ruthenium (P6_3/mmc, hexagonal), B_i-N_i defect pair, supercell: 96 sites, separation: 2.70 Å, shared host neighbors: 2, Ru neighbors: 6 for B, 6 for N / RPBE on rescaled r²SCAN geometries (remark: not checked against measurements; may not be converged with the cell's size) / binding energy (positive for attraction) -0.252 eV